- NiBi<sub>2</sub> (space group C2/m), at a pressure of 1 GPa: PET-OMAD-S (machine-learned potential) lowest zone-centre optic mode frequency (negative when imaginary) 55.53 cm-1
- PbCO<sub>2</sub>Cl (space group C2/m): DFT-r2SCAN (remark: without LO-TO splitting) highest-frequency Γ mode without LO–TO splitting 1651 cm-1
- SnWS<sub>3</sub>Se (space group P3m1): rev-vdW-DF2 electronic density of states near the Fermi level (within about 0.2 eV) 0.315 states/eV per atom
- Y3Ru2In (space group P4/mmm): DFT-HSE06 atomic volume 21.8 Å³ per atom
- B-Ta2O5 (space group C2/c): DFT-HSE06 enthalpy of formation -2.93 eV atom⁻¹ [experiment: Ta2O5 (phase not stated): formation enthalpy = -2062 kJ/mol]
- HfSi<sub>3</sub>O<sub>8</sub> (space group Immm): DFT-PBEsol enthalpy of formation -2.87 eV atom⁻¹
- ScZrS (space group P4/nmm): DFT (LDA) (remark: doubtful: it includes the strain energy of another functional's geometry) enthalpy of formation -1.32 eV atom⁻¹
- FeIr<sub>2</sub>Al<sub>3</sub> (space group P4/mmm): MACE-MPA-0 (machine-learned potential) bulk modulus B 231 GPa